Simulation summary

| crystal | case | theory | remark | ionisation energy [eV] |
|---|---|---|---|---|
| GaTlTe2 | sheet, uniaxial strain of +1.5% in the sheet plane, transverse to the shortest primitive vector | DFT (PBE) | doubtful | 4.69 |
| MoSe2 | sheet | DFT (PBEsol) | - | 5.36 |
| WMoSe4 | sheet | HSE06@PBE | - | 5.35 |
| SnS2 | sheet, +1.6% uniaxial strain along the shortest lattice vector | DFT (PBEsol) | - | 6.77 |
| Al2InGaTeSe3 | sheet, +2% biaxial strain in its plane | DFT (PBE) | doubtful | 5.87 |
| GaSe | sheet, +0.8% uniaxial strain along the shortest lattice vector | HSEsol | - | 6.43 |
| CrS2 | sheet | DFT (PBEsol) | - | 5.92 |
| MoSSe | sheet, +2% in-plane biaxial strain | DFT (PBE) | doubtful | 5.33 |
| HfSSe | sheet | optB88-vdW | - | 6.05 |
| WSSe | sheet | DFT (PBE) | doubtful | 5.76 |
| GaSb3SeTe5 | sheet | HSEsol | doubtful | 5.18 |
| Hf3S5Se | sheet | DFT (PBEsol) | - | 6.12 |
| SnSSe | sheet | HSEsol | doubtful | 6.49 |
| PbSeO3 | sheet, +3% in-plane biaxial strain | PBE0@PBE | - | 7.24 |
| AlAs | sheet | rSCAN | - | 5.46 |
| MoSeTe | sheet | rSCAN | doubtful | 5.01 |
| W3MoSe6Te2 | sheet, uniaxial strain of +1% in the sheet plane, transverse to the shortest primitive vector | HSE06@PBE | doubtful | 4.92 |
| ZrSSe | sheet | DFT (PBE) | - | 5.84 |
| Bi3AsSe6 | sheet, +4.8% uniaxial strain along the shortest lattice vector | PW91+SOC | doubtful | 5.90 |
| CdO | sheet | DFT (r2SCAN) | doubtful | 4.24 |
| PtSnS4 | sheet | DFT (PBE) | - | 6.30 |
| ordered GaTe0.5Se0.5 | sheet | HSE06@PBE | doubtful | 5.39 |
| GeS | sheet, uniaxial strain of +1.6% in the sheet plane, transverse to the shortest primitive vector | DFT (PBE) | - | 4.56 |
| InB2N3 | sheet, uniaxial strain of +3% in the sheet plane, transverse to the shortest primitive vector | hybrid DFT (HSE06) | - | 5.91 |
| BiBr3 | sheet | hybrid DFT (HSE06) | - | 7.98 |
| InNaI4 | sheet | DFT (r2SCAN) | - | 6.55 |
| ordered Hf0.5Zr0.5O2 | sheet, uniaxial strain of +1% in the sheet plane, transverse to the shortest primitive vector | DFT (PBEsol) | - | 7.86 |
| SnGeBi4Te8 | sheet, uniaxial strain of +3% in the sheet plane, transverse to the shortest primitive vector | HSE06@PBE | - | 5.22 |
| WS2 | sheet, lattice fixed to that of WSe2 | HSE06@PBE | - | 5.63 |
| AlNbAs2Br2 | sheet, -0.8% biaxial strain in its plane | HSE06@PBE | doubtful | 5.42 |
| As2Se3 | sheet | DFT (PBEsol) | - | 5.20 |
| WTe2 | sheet | SCAN | - | 4.83 |